Computed values

PBEsol+D3(BJ) gives Al₂TeS₄ in C2/m, no. 12 a calculated direct gap Eg,dir of 1.694 eV.
HSE06 predicts that Rb₂AgCuTe₂ in P-6m2, no. 187 has an E_f of -0.7 eV/atom.
LDA gives Hf₃Te₂ in I4/mmm, no. 139 a density of states N(E) averaged over approximately EF ± 0.2 eV of 0.483 states/eV per atom.
r2SCAN+D3(BJ) gives 1T-NbS₂ (at 1 GPa) a density of states N(E) averaged over approximately EF ± 0.2 eV of 0.592 states/eV per atom and an avg. Fermi velocity vF of 4.560 10⁵ m/s.
HSE06 gives Na₂ScBiSe₂S₂ in P2/m, no. 10 a length of lattice vector a of 6.958 Å, a cell parameter along the b axis of 3.979 Å, a c-axis lattice parameter of 7.220 Å, a volumetric mass density of 4.595 g/cm^3, a nearest-neighbor distance averaged over all atoms of 2.756 Å and a lattice parameter β (conventional cell) of 109.3 deg.
DSH predicts that SnMgSe2 in Pmmn has an optical reflectivity at a wavelength of 589 nm of 38.64 %, a n at 589 nm of 4.149, a n at 193 nm of 1.733 and an absorption index k at 193 nm of 1.791.
HSE06 gives Sm4SbSe3 in I4/mmm (-3% biaxial strain in the (001) plane, other dimensions held) a calculated energy gap of 0.0 eV.
rev-vdW-DF2 predicts that Ta₂Sn₃SSe₉ in P3m1, no. 156 has an E_f of -0.5 eV/atom.
LDA gives CrIr₇ in Fm-3m, no. 225 (+3% (111) biaxial strain, out-of-plane dimension fixed) a net spin moment of 0.2 Bohr magnetons per atom.
MACE-MPA-0 (machine-learned potential) predicts that Ir₈Si in I4/mmm, no. 139 has a wavenumber of the lowest-lying optical phonon at the Brillouin zone centre (negative if imaginary) of 72.26 1/cm.
QSGW gives KLaHfTiO₆ in F-43m, no. 216 a calculated direct gap Eg,dir of 4.934 eV.
PET-OMat-S (machine-learned potential) predicts that Cs₂AgCoCl₆ in P-3m1, no. 164 (using the Rb₂AgCoCl₆ cell parameters) has an elastic stiffness constant C44 of 0.34 GPa and an isotropic Poisson ratio (VRH) of 0.372.